Simulation summary

| compound | space group | case | theory | remark | result | lab value |
|---|---|---|---|---|---|---|
| free-standing Al2O3(010) (θ parent phase, C2/m, thickness of 10 cation layers) | - | indexed in a 11.8 × 2.9 × 5.6 Å basis, double-sided H2O adsorption, 6 per side per 64 Å² cell | one-shot HSE06 on r²SCAN+rVV10 orbitals and geometries | the same calculation in r2SCAN+rVV10 missed its lab check | E_surf (mean of both faces, relative to the crystal and free H2O at 0 K) -0.21 J/m^2; reaction energy per H2O taken up by the bare film (negative if exothermic) -1.284 eV | - |
| Co | Fm-3m | (223) surface plane, stepped surface with (111) terraces, unreconstructed | PBEsol | not checked against measurements | E_surf 2.75 J/m^2 | Co (Fm-3m): mean surface energy 1.95 J/m² (solid at melting point) |
| unsupported (010) nanosheet comprising 5 cationic layers of antipolar Pbca-HfO2 | - | orientation given in the axes of a 10.0 × 5.2 × 5.0 Å cell, both faces clean | PBEsol on r²SCAN+rVV10 geometries | not checked against measurements; it may have no barrier to the lower form; only metastable | E_surf (mean of both faces) 1.82 J/m^2; total energy relative to the bulk m-phase (P21/c) 612.4 meV per cation; abs(E_vac(top face) − E_vac(bottom face)) 0.00 eV | - |
| unsupported (111) nanosheet comprising 5 cationic layers of orthorhombic Pbcn-Hf0.5Zr0.5O2 | - | cations ordered in alternating Hf and Zr planes, 1 HF added to each face of the 48 Å² surface cell, Miller indices for a 4.9 × 5.7 × 5.2 Å cell | LDA on r²SCAN+rVV10 geometries | not checked against measurements; it may have no barrier to the lower form; only metastable | E_surf (mean of both faces, relative to the crystal and free HF at 0 K) 0.62 J/m^2; energy above the monoclinic bulk (space group P21/c), with HF referenced to the free molecule at 0 K 381.8 meV per cation | - |
| a free-standing (101) film of 6 cation layers cut from rutile (P42/mnm) TiO2 | - | 2×1 cell, with 1 × (O replaced by 2 Cl) on each face per 50 Å² cell | r²SCAN+rVV10 | not checked against measurements | E_surf (mean of both faces, relative to the crystal and free HCl and H2O at 0 K) 0.94 J/m^2; energy of the exchange reaction between the bare film and HCl, evolving H2O, per O replaced by 2 Cl (negative if exothermic) -1.641 eV; abs(E_vac(top face) − E_vac(bottom face)) 0.01 eV; ionisation energy minus that of the adsorbate-free film (taken from the bulk valence band edge, mean of both sides) 1.21 eV | - |
| a free-standing (001) film of 6 cation layers cut from α-PbO2-type (Pbcn) GeO2 | - | indexed on a 4.3 × 5.3 × 4.8 Å cell, 2×1 cell, with 2 HF taken up on each face per 46 Å² cell | LDA on r²SCAN+rVV10 geometries | not checked against measurements | E_surf (mean of both faces, relative to the crystal and free HF at 0 K) 0.28 J/m^2; ΔE vs. bulk rutile (P42/mnm) + free HF at 0 K 158.2 meV per cation; total energy of the uncleaved crystal relative to that of bulk rutile (space group P42/mnm) 91.3 meV per cation; reaction energy per HF taken up by the bare film (negative if exothermic) -1.844 eV | - |
| W | Im-3m | (12 5 5) facet, stepped surface with (211) terraces, unreconstructed | LDA on rescaled PBEsol geometries | not checked against measurements | E_surf 4.01 J/m^2 | - |
| Ni | Fm-3m | (100) surface plane, unreconstructed surface | RPBE on rescaled PBEsol geometries | not checked against measurements | E_surf 1.96 J/m^2 | Ni (Fm-3m): mean surface energy 1.94 J/m² (at melting point, in vacuum, zero creep) |
| a free-standing (100) film of 6 cation layers cut from cubic (fluorite, Fm-3m) CeO2 | - | with 1 × (O replaced by 2 Cl) on each face per 29 Å² cell | HSE06 on r²SCAN+rVV10 geometries | not checked against measurements | E_surf (mean of both faces, relative to the crystal and free HCl and H2O at 0 K) 0.52 J/m^2; energy relative to the bulk cubic (fluorite, Fm-3m) phase and free HCl and H2O at 0 K 158.6 meV per cation; energy of the exchange reaction between the bare film and HCl, evolving H2O, per O replaced by 2 Cl (negative if exothermic) -1.866 eV; abs(E_vac(top face) − E_vac(bottom face)) 0.00 eV; ionisation energy minus that of the adsorbate-free film (taken from the bulk valence band edge, mean of both sides) 1.56 eV | - |
| a free-standing (010) film of 10 cation layers cut from β (C2/m) Ga2O3 | - | indexed on a 12.2 × 3.0 × 5.8 Å cell, with 3 × (O added as a peroxide) on each face per 69 Å² cell | PBEsol on r²SCAN+rVV10 geometries | not checked against measurements | E_surf (mean of both faces, relative to the crystal and free O2 at 0 K) 1.66 J/m^2; relative energy with respect to bulk β (C2/m) and isolated O2 molecules at 0 K 357.6 meV per cation; oxygen adsorption energy E_ads per adatom in the peroxo configuration, with respect to the clean film and O2 (exothermic if negative) 0.426 eV; abs(E_vac(top face) − E_vac(bottom face)) 0.00 eV | - |
| freestanding GaN thin film with (110) surfaces and 9 cation layers derived from the Fm-3m rocksalt structure | - | unpassivated | r²SCAN+rVV10 | not checked against measurements; unsure, as the film's gap is nearly or fully closed in r2SCAN+rVV10; it may have no barrier to the lower form; only metastable | E_surf (mean of both faces) 2.37 J/m^2; relative energy (bulk P63mc wurtzite taken as zero) 1281.9 meV per cation; excess energy over the most stable geometry identified for the same slab 318 meV per cation; abs(E_vac(top face) − E_vac(bottom face)) 0.02 eV | - |
| unsupported (010) nanosheet comprising 6 cationic layers of orthorhombic Pbcn-ZrO2 | - | indexed in a 5.0 × 5.6 × 5.2 Å basis, double-sided H2O adsorption, 1 per side per 26 Å² cell | r²SCAN+rVV10 | this method missed its lab check; the Pbcn crystal isn't quite a minimum; it may have no barrier to the lower form; only metastable | E_surf (mean of both faces, relative to the crystal and free H2O at 0 K) 0.74 J/m^2 | - |
| a free-standing (001) film of 10 cation layers cut from α-PbO2-type (Pbcn) SnO2 | - | indexed on a 4.7 × 5.7 × 5.2 Å cell, bare | r²SCAN on r²SCAN+rVV10 geometries | not checked against measurements | E_surf (mean of both faces) 1.66 J/m^2; energy above the bulk P42/mnm rutile phase 330.9 meV per cation; total energy of the uncleaved crystal relative to that of bulk rutile (space group P42/mnm) 50.4 meV per cation; abs(E_vac(top face) − E_vac(bottom face)) 0.00 eV | - |
| WSi2 | - | (5 4 -3) surface, C11b structure, unreconstructed, vicinal to (110) | RPBE on rescaled PBEsol geometries | not checked against measurements | E_surf 2.23 J/m^2 | - |
| NTi | Fm-3m | (243) surface plane, bulk-terminated steps on N-terminated (111) terraces, second most stable edge termination in PBEsol at chemical potentials midway between the elemental limits, lowest-coordinated atom N (CN = 2), stoichiometric | LDA on rescaled PBEsol geometries | not checked against measurements; may include a rearrangement that the flat terrace's cell can't make | E_surf (chemical potentials midway between the pure elements' limits) 4.41 J/m^2 | - |